We ran r2SCAN meta-GGA on Sn3In2Cu3 (R-3m) and found that its formation energy is 0.3 eV/atom. We ran HSE06 hybrid DFT on Cr2V5Mn (I4/mmm) and found that its formation energy is 0.3 eV/atom.